isolated neutral H–Xe diatomic system, most stable electronic state found, E = 0 for the dissociated atoms; scalar-relativistic LDA (remark: not checked against measurements); interaction energy (2 Å apart) 0.277 eV; interaction energy (2.2 Å apart) 0.076 eV; interaction energy (2.4 Å apart) -0.016 eV; interaction energy (2.6 Å apart) -0.053 eV; interaction energy (2.8 Å apart) -0.062 eV
zinc-blende GaAs (F-43m), vacancy of As, charge 0, spin 1/2, about Cs symmetry, nucleus: Ga with 3 As at 2.48 to 2.49 Å, with the most spin; DD-PBE0 on HSE06 geometries (remark: this charge is never the stable one; the isotropic part lacks core polarization); isotropic ⁶⁹Ga hyperfine coupling a 1904 MHz; axial ⁶⁹Ga hyperfine coupling b (A∥ = a + 2b) 62.7 MHz
a shorted capacitor of polar (Pca21) Hf0.5Zr0.5O2 (001) between Mo(110) electrodes, 8 cation planes thick, ordered alloy, bcc Mo strained to fit the film, abrupt single-domain model, polarization counted from cubic fluorite, with 1/2 O removed and 1/2 F added for each outermost cation at its top interface, polarized toward the top interface; RPBE on r2SCAN+rVV10 geometries (remark: not checked against measurements); out-of-plane electric field in the film (negative if it opposes the polarization) -0.8 MV/cm
diamond cubic Si (Fd-3m), Sc on Si's site, charge 0, spin 1/2, about Cs symmetry; hybrid DFT (HSE06) (remark: sensitive to the k-mesh); net spin on all the Sc atoms 0.18 electrons; net spin on all the Si atoms 0.82 electrons
polar orthorhombic (Pca21) HfO2 with Al on 12.5% of the cation sites and F on 6.25% of the anion sites, stress-free, one quasi-random Hf28Al4O60F4 cell; hybrid DFT (HSE06) (remark: a more distorted form of the stress-free polar phase is lower); mean static permittivity (at fixed strain) 22.3; static permittivity along the long axis a (at fixed strain) 17.9; static permittivity along b (at fixed strain) 21.9; static permittivity along the polar axis c (at fixed strain) 27.0
Co(acac)2 adsorbed on Al/Co-terminated CoAl(110) precovered with 5.0 CH3 per nm², 1.6 nm² cell, acac: acetylacetonate; optB88-vdW//rev-vdW-DF2 (remark: the same calculation in rev-vdW-DF2 missed its lab check on clean surfaces; it binds differently on the clean surface); change in adsorption energy from the clean surface (positive if weaker) 1.22 eV
N2 adsorbed on Si-terminated TaSi2(10-12); detailed balance with unit sticking on r2SCAN+rVV10//rev-vdW-DF2 (remark: the same calculation in rev-vdW-DF2 missed its lab check on binding energies); log10 of the desorption rate constant in s⁻¹ (200 °C) 11.7; log10 of the desorption rate constant in s⁻¹ (300 °C) 12.3; log10 of the desorption rate constant in s⁻¹ (400 °C) 12.7
hydroxylated m-HfO<sub>2</sub>(-111) with 2.3 terminal OH, 2.3 bridging OH and 2.3 H<sub>2</sub>O per nm², C atom (in C2H3O2; bonded to 3 H and C) of reacted acetic acid (split into C2H3O2 (on Hf) and H (on O)), coverage 0.76 × 10¹⁴ cm⁻²; PBEsol ΔSCF on r2SCAN+rVV10 geometries (remark: its lab check passed, but had no case like this; other products may be lower); core-level C 1s binding energy (from the vacuum level of the adsorbate-free surface, calibrated to one measured line) 290.23 eV